{"formula": "wurtzite GaN", "sg": "P63mc", "case": "Be_Ga, charge -1, atom: Ga with 4 N at 1.93 to 1.98 Å, 3.1 Å from the defect", "xc": "PBEsol ΔSCF on r²SCAN geometries", "remark": "such values missed their lab check, which had only other elements", "change in gallium 2p binding energy from its perfect-crystal value [eV]": -0.45}
{"formula": "amorphous Ga2O3", "case": "Ga atom (neighbours O at 1.80, 1.86, 1.87 and 1.87 Å; nearest metal Ga at 2.99 Å; 2.43 Å from the defect) at interstitial H (charge +1; as a hydroxyl; nearest metals Ga at 2.4 Å, Ga at 2.4 Å, Ga at 2.7 Å, Ga at 2.7 Å and Ga at 2.7 Å)", "xc": "r²SCAN ΔSCF", "remark": "not checked against measurements; a learned potential made the glass; without the cell's charged background, about 0.2 eV higher per unit of positive charge", "gallium 2p core-level binding energy minus its mean value in the film without defects [eV]": 0.20}
{"formula": "amorphous InGaZnO4 of low density (5.24 g/cm³)", "case": "Ga atom (neighbours O at 1.83, 1.84, 1.92 and 1.96 Å; nearest metal Zn at 3.12 Å; 1.78 Å from the defect) at an O vacancy (charge +2; the missing O was bonded to 2 Ga and 1 Zn; nearest metals Ga at 1.8 Å, Ga at 2.0 Å, Zn at 2.3 Å, Zn at 3.0 Å and Zn at 3.7 Å)", "xc": "LAK ΔSCF on r²SCAN geometries", "remark": "not checked against measurements; a learned potential made the glass; includes a lasting rearrangement of the glass; without the cell's charged background, about 0.2 eV higher per unit of positive charge", "gallium 2p core-level binding energy minus its mean value in the film without defects [eV]": 0.38}
{"formula": "amorphous In-Ga-Zn oxide (In:Ga:Zn = 2:1:1)", "case": "Ga atom (with a share of the trapped electrons; neighbours O at 1.84, 1.86 and 1.94 Å; nearest metal Ga at 2.47 Å; 2.68 Å from the defect) at an O vacancy holding one H (charge -1; as H on metal; the missing O was bonded to 1 In, 1 Ga and 2 Zn; nearest metals In at 1.8 Å, Zn at 2.0 Å, Zn at 2.3 Å, Ga at 2.7 Å and Ga at 3.5 Å)", "xc": "HSE06 ΔSCF on r²SCAN geometries", "remark": "not checked against measurements; a learned potential made the glass; it may ionize in a larger cell; metals trap two of the electrons, and in HSE06 such forms are almost never as stable as charge +1; without the cell's charged background, about 0.2 eV higher per unit of positive charge", "gallium 2p core-level binding energy minus its mean value in the film without defects [eV]": -0.81}
{"formula": "amorphous indium gallium zinc oxide with an atomic ratio of In:Ga:Zn = 5:1:6", "case": "Ga atom (neighbours O at 1.83, 1.86 and 1.88 Å; H at 1.57 Å; nearest metal In at 3.05 Å; 1.57 Å from the defect) at an O vacancy holding one H (charge -1; as H on metal; the missing O was bonded to 1 In, 1 Ga and 1 Zn; nearest metals In at 1.7 Å, In at 2.0 Å, In at 2.3 Å, Zn at 2.3 Å and Zn at 3.7 Å)", "xc": "HSE06 ΔSCF on r²SCAN geometries", "remark": "not checked against measurements; a learned potential made the glass; the structure isn't a minimum in HSE06; metals trap two of the electrons, and in HSE06 such forms are almost never as stable as charge +1; without the cell's charged background, about 0.2 eV higher per unit of positive charge", "gallium 2p core-level binding energy minus its mean value in the film without defects [eV]": -0.01}
{"formula": "a-Ga-Zn-O (cation ratio Ga:Zn = 1:1)", "case": "Ga atom (with a share of the trapped electrons; neighbours O at 1.86, 1.87 and 2.01 Å; nearest metal Ga at 2.38 Å; 4.33 Å from the defect) at an O vacancy holding one H (charge -1; as H on metal; the missing O was bonded to 3 Ga; nearest metals Ga at 1.8 Å, Ga at 1.9 Å, Ga at 2.3 Å, Zn at 3.1 Å and Zn at 3.2 Å)", "xc": "r²SCAN ΔSCF", "remark": "not checked against measurements; a learned potential made the glass; metals trap two of the electrons, and in HSE06 such forms are almost never as stable as charge +1; without the cell's charged background, about 0.2 eV higher per unit of positive charge", "gallium 2p core-level binding energy minus its mean value in the film without defects [eV]": -0.34}
{"formula": "amorphous In-Ga-Zn oxide (In:Ga:Zn = 1:2:1)", "case": "Ga atom (neighbours O at 1.88, 1.93, 1.96 and 2.02 Å; H at 1.60 Å; nearest metal Ga at 2.80 Å; 1.6 Å from the defect) at an O vacancy holding one H (charge -1; as H on metal; the missing O was bonded to 1 In and 2 Ga; nearest metals In at 1.6 Å, Ga at 1.7 Å, Ga at 2.0 Å, Zn at 3.4 Å and In at 3.8 Å)", "xc": "r²SCAN ΔSCF", "remark": "not checked against measurements; a learned potential made the glass; metals trap two of the electrons, and in HSE06 such forms are almost never as stable as charge +1; without the cell's charged background, about 0.2 eV higher per unit of positive charge", "gallium 2p core-level binding energy minus its mean value in the film without defects [eV]": -0.43}
{"formula": "a-In-Ga-O (cation ratio In:Ga = 1:1)", "case": "Ga atom (with a share of the trapped electrons; neighbours O at 1.84, 1.91 and 1.92 Å; nearest metal In at 2.62 Å; 1.52 Å from the defect) at an O vacancy (charge 0; the missing O was bonded to 2 In and 1 Ga; nearest metals Ga at 1.5 Å, In at 1.7 Å, In at 2.7 Å, Ga at 3.1 Å and Ga at 3.2 Å)", "xc": "r²SCAN ΔSCF", "remark": "not checked against measurements; a learned potential made the glass", "gallium 2p core-level binding energy minus its mean value in the film without defects [eV]": -0.22}
{"formula": "As-terminated In0.5Ga0.5As(001) capped with Al2O3", "case": "Ga atom (bonded to 4 As at 2.48 to 2.50 Å; 8.4 Å into the In0.5Ga0.5As from the interface) in a stack", "xc": "PBEsol ΔSCF on HSE06 geometries", "remark": "atoms' shifts narrowly missed their lab check; one small model of the interface; the alloy is an ordered stand-in", "Ga 2p chemical shift from the average binding energy in the bulk-like region of the In0.5Ga0.5As [eV]": 0.01, "initial-state contribution to the Ga 2p core-level shift relative to the mean line inside the In0.5Ga0.5As [eV]": 0.01, "final-state screening component of the Ga 2p XPS shift from the mean line in the bulk-like region of the In0.5Ga0.5As [eV]": 0.00}
{"formula": "amorphous indium gallium zinc oxide with an atomic ratio of In:Ga:Zn = 1:3:2", "case": "Ga atom (with a share of the trapped electrons; neighbours O at 1.87, 1.89 and 1.94 Å; nearest metal Ga at 2.48 Å; 1.52 Å from the defect) at an O vacancy holding one H (charge -1; as H on metal; the missing O was bonded to 1 In and 2 Ga; nearest metals Ga at 1.5 Å, Ga at 1.7 Å, In at 2.7 Å, Zn at 3.1 Å and In at 3.5 Å)", "xc": "r²SCAN ΔSCF", "remark": "not checked against measurements; a learned potential made the glass; metals trap two of the electrons, and in HSE06 such forms are almost never as stable as charge +1; without the cell's charged background, about 0.2 eV higher per unit of positive charge", "gallium 2p core-level binding energy minus its mean value in the film without defects [eV]": -0.41}
{"formula": "In0.5Al0.5As coherently grown on (001)-oriented In0.5Ga0.5As", "case": "Ga atom (bonded to 4 As at 2.49 Å; 2.2 Å into the In0.5Ga0.5As from the interface) in a stack", "xc": "PBEsol ΔSCF on HSE06 geometries", "remark": "atoms' shifts narrowly missed their lab check; one small model of the interface; the alloy is an ordered stand-in", "Ga 2p chemical shift from the average binding energy in the bulk-like region of the In0.5Ga0.5As [eV]": 0.02, "initial-state contribution to the Ga 2p core-level shift relative to the mean line inside the In0.5Ga0.5As [eV]": 0.00, "final-state screening component of the Ga 2p XPS shift from the mean line in the bulk-like region of the In0.5Ga0.5As [eV]": 0.02}
{"formula": "amorphous In-Ga oxide (In:Ga = 3:1)", "case": "Ga atom (neighbours O at 1.82, 1.83 and 1.83 Å; H at 1.54 Å; nearest metal Ga at 2.87 Å; 1.54 Å from the defect) at an O vacancy holding two H (charge 0; as two H on metals; the missing O was bonded to 1 In and 2 Ga; nearest metals Ga at 1.9 Å, Ga at 2.0 Å, In at 2.3 Å, In at 3.2 Å and Ga at 3.2 Å)", "xc": "LAK ΔSCF on r²SCAN geometries", "remark": "not checked against measurements; a learned potential made the glass", "gallium 2p core-level binding energy minus its mean value in the film without defects [eV]": 0.15}
{"formula": "amorphous indium gallium zinc oxide with an atomic ratio of In:Ga:Zn = 3:1:2", "case": "Ga atom (neighbours O at 1.82, 1.85 and 1.88 Å; H at 1.59 Å; nearest metal Ga at 2.93 Å; 1.59 Å from the defect) at an O vacancy holding one H (charge +1; as H on metal; the missing O was bonded to 1 In, 1 Ga and 2 Zn; nearest metals Ga at 1.7 Å, In at 2.2 Å, Zn at 2.9 Å, Zn at 3.0 Å and Zn at 3.0 Å)", "xc": "r²SCAN ΔSCF", "remark": "not checked against measurements; a learned potential made the glass; includes a lasting rearrangement of the glass; without the cell's charged background, about 0.2 eV higher per unit of positive charge", "gallium 2p core-level binding energy minus its mean value in the film without defects [eV]": 0.30}
{"formula": "amorphous indium gallium zinc oxide with an atomic ratio of In:Ga:Zn = 4:1:1", "case": "Ga atom (neighbours O at 1.90, 1.96, 1.98, 2.05, 2.09 and 2.11 Å; nearest metal In at 3.01 Å), defect-free, quenched sample 3", "xc": "r²SCAN ΔSCF", "remark": "not checked against measurements; a learned potential made the glass", "gallium 2p core-level binding energy minus its mean value in the film without defects [eV]": -0.10}
{"formula": "amorphous Ga-Zn oxide (Ga:Zn = 2:1)", "case": "Ga atom (with a share of the trapped electrons; neighbours O at 1.87, 1.89 and 1.97 Å; nearest metal Ga at 2.38 Å; 3.97 Å from the defect) at interstitial H (charge -1; as a hydroxyl; nearest metals Ga at 2.4 Å, Ga at 2.4 Å, Ga at 2.5 Å, Ga at 2.5 Å and Ga at 2.6 Å)", "xc": "LAK ΔSCF on r²SCAN geometries", "remark": "not checked against measurements; a learned potential made the glass; metals trap two of the electrons, and in HSE06 such forms are almost never as stable as charge +1; without the cell's charged background, about 0.2 eV higher per unit of positive charge", "gallium 2p core-level binding energy minus its mean value in the film without defects [eV]": -0.43}
{"formula": "amorphous indium gallium zinc oxide with an atomic ratio of In:Ga:Zn = 1:4:1", "case": "Ga atom (neighbours O at 1.89, 1.91, 1.92, 1.94 and 2.20 Å; nearest metal Ga at 3.00 Å; 2.07 Å from the defect) at an O vacancy (charge +2; the missing O was bonded to 1 In and 2 Ga; nearest metals Ga at 2.1 Å, Ga at 2.3 Å, Ga at 2.5 Å, In at 2.9 Å and Ga at 2.9 Å)", "xc": "r²SCAN ΔSCF", "remark": "not checked against measurements; a learned potential made the glass; without the cell's charged background, about 0.2 eV higher per unit of positive charge", "gallium 2p core-level binding energy minus its mean value in the film without defects [eV]": 0.77}